When chalcopyrite AgGaSe2 (space group I-42d) is calculated with PET-OMAD-S (machine-learned potential), the bulk modulus B0 is 57 GPa. Experiment gives it a bulk modulus of 65 GPa (chalcopyrite). We ran DFT-LDA on Ti2CN (space group P4/mmm) (at the lattice parameters of Zr2CN) and found that its bulk modulus B0 is 84 GPa. We ran SevenNet-0 (machine-learned potential) on InAuPdSn (space group P3m1) and found that its bulk modulus B0 is 79 GPa. We ran GGA-PBEsol on zinc-blende CdTe (biaxially strained by -1% in the (001) plane) and found that its bulk modulus B0 is 43 GPa. Measurements on unstrained CdTe (cubic ZnS type, F-43m) find a bulk modulus of 42 GPa (mean cation polyhedral modulus, equals crystal's by symmetry). We ran GGA-PBEsol on fcc Au and found that its bulk modulus B0 is 175 GPa. Measurements on it find a bulk modulus of 165 GPa (typical value). We ran GGA-PBEsol on Zn3HgTe4 (space group P-43m) and found that its bulk modulus B0 is 48 GPa. When NiCuIn (space group I4mm) is calculated with GGA-PBEsol, the bulk modulus B0 is 141 GPa. When HfNbC2 (space group P4/mmm) (1 + 1 superlattice) is calculated with GGA-PBEsol, the bulk modulus B0 is 285 GPa. We ran GGA-PBEsol on BaClI (space group P4/nmm) and found that its bulk modulus B0 is 29 GPa. When MoV2 (space group Fd-3m) is calculated with r2SCAN meta-GGA, the bulk modulus B0 is 226 GPa. We ran GGA-PBE on HfSiC2 (space group P-4m2) and found that its bulk modulus B0 is 173 GPa. We ran GGA-PBEsol on GaAl2N3 (space group P3m1) (biaxially strained by -2% in the (0001) plane) and found that its bulk modulus B0 is 224 GPa. We ran GGA-PBEsol on V3W (space group Fm-3m) and found that its bulk modulus B0 is 228 GPa. When TiHfCN (space group P3m1) is calculated with GGA-PBEsol, the bulk modulus B0 is 258 GPa. When bct In (under 4 GPa) is calculated with PET-OMAD-S (machine-learned potential) (remark: doubtful: it relaxed to a cell whose proportions differ from the given one's by over 8%), the bulk modulus B0 is 60 GPa. When In (I4/mmm) at ambient pressure is measured, the bulk modulus is 42 GPa. We ran GGA-PBEsol on rock-salt PbSe and found that its bulk modulus B0 is 54 GPa. In the lab, PbSe (Fm-3m) shows a bulk modulus of 47.7 GPa (cubic, from elastic constants).